DFT results

gaseous MnOCl2⁺ (quintet, rearranged, cation of: dichlorooxomanganese) was studied in ωB97X-D3(BJ), where its vibrational zero-point energy equals 0.142 eV.
Within ωB97X-D3(BJ), gaseous Bi(SiH3)2⁺ (singlet, cation of: bis(silyl)bismuth) is found to have a vibrational zero-point energy of 1.350 eV.
gaseous TiCp2Me2 (name: bis(cyclopentadienyl)dimethyltitanium) was studied in ωB97X-D3(BJ), where its vibrational zero-point energy equals 6.659 eV.
gaseous ScCl⁻ (doublet, anion of: scandium monochloride) was studied in ωB97X-D3(BJ), where its vibrational zero-point energy equals 0.020 eV and its vibrational frequency (harmonic) equals 320 1/cm.
gaseous HfCp2Br⁻ (singlet, anion of: bromobis(cyclopentadienyl)hafnium) was studied in ωB97X-D3(BJ), where its vibrational zero-point energy equals 4.552 eV.
Within ωB97X-D3(BJ), gaseous Mg(OH)(OMe)⁻ (doublet, anion of: hydroxo(methoxo)magnesium) is found to have a vibrational zero-point energy of 1.430 eV, a lowest harmonic frequency of 62 1/cm and a highest normal-mode frequency (harmonic) of 3932 1/cm.
Within ωB97X-D3(BJ), gaseous GeF(NH2)3 (name: triaminofluorogermane) is found to have a vibrational zero-point energy of 2.193 eV.
gaseous EtCOOH (name: propionic acid) was studied in ωB97X-D3(BJ), where its vibrational zero-point energy equals 2.485 eV.
gaseous TeHI⁻ (doublet, anion of: hydridoiodotellurium) was studied in ωB97X-D3(BJ), where its vibrational zero-point energy equals 0.163 eV.
Within ωB97X-D3(BJ), gaseous HfCl3(OH) (name: trichloro(hydroxo)hafnium) is found to have a vibrational zero-point energy of 0.436 eV, a lowest harmonic frequency of 98 1/cm and a highest normal-mode frequency (harmonic) of 4013 1/cm.
gaseous SbH2Ph⁻ (doublet, anion of: dihydrido(phenyl)antimony) was studied in ωB97X-D3(BJ) (remark: the ion is at best metastable), where its vibrational zero-point energy equals 2.743 eV.
gaseous P(SH)3⁻ (doublet, in loosely held pieces, anion of: tris(sulfanyl)phosphine) was studied in ωB97X-D3(BJ), where its vibrational zero-point energy equals 0.775 eV, its lowest harmonic frequency equals 48 1/cm and its highest normal-mode frequency (harmonic) equals 2737 1/cm.
Within ωB97X-D3(BJ), gaseous Pd(hfac)⁻ (singlet, anion of: (hexafluoroacetylacetonato)palladium) is found to have a vibrational zero-point energy of 1.779 eV.
gaseous SOF3 (name: trifluorooxosulfur) was studied in ωB97X-D3(BJ), where its vibrational zero-point energy equals 0.336 eV, its lowest harmonic frequency equals 230 1/cm and its highest normal-mode frequency (harmonic) equals 1374 1/cm.
Within ωB97X-D3(BJ), gaseous AlF2Cl (name: chlorodifluoroaluminium) is found to have a vibrational zero-point energy of 0.185 eV.
Within ωB97X-D3(BJ), gaseous SiCl2Br (name: bromodichlorosilyl radical) is found to have a vibrational zero-point energy of 0.129 eV.
Within ωB97X-D3(BJ), gaseous GaMe(NMe3)⁺ (doublet, cation of: methyl(trimethylamine)gallium) is found to have a vibrational zero-point energy of 4.340 eV.
Within ωB97X-D3(BJ), gaseous BMe2(iPr)⁺ (doublet, cation of: isopropyldimethylborane) is found to have a vibrational zero-point energy of 4.577 eV.
Within ωB97X-D3(BJ), gaseous TiCl2Br2 (name: dibromodichlorotitanium) is found to have a vibrational zero-point energy of 0.141 eV, a lowest harmonic frequency of 83 1/cm and a highest normal-mode frequency (harmonic) of 521 1/cm.
gaseous LuO⁺ (singlet, cation of: lutetium monoxide) was studied in ωB97X-D3(BJ), where its vibrational zero-point energy equals 0.060 eV and its vibrational frequency (harmonic) equals 962 1/cm.
gaseous CoI2⁺ (quintet, cation of: cobalt diiodide) was studied in ωB97X-D3(BJ) (remark: a ground state's spin is unsure), where its vibrational zero-point energy equals 0.031 eV.
Within ωB97X-D3(BJ), gaseous GaCl(NMe3) (name: chloro(trimethylamine)gallium) is found to have a vibrational zero-point energy of 3.371 eV.
gaseous Hf(MeCp)2⁻ (quartet, anion of: bis(methylcyclopentadienyl)hafnium) was studied in ωB97X-D3(BJ) (remark: more diffuse functions might bind the anion more), where its vibrational zero-point energy equals 6.034 eV.
Within ωB97X-D3(BJ), gaseous Ta(OMe)5⁻ (doublet, anion of: pentamethoxotantalum) (remark: the ion is at best metastable) is found to have a vibrational zero-point energy of 5.617 eV.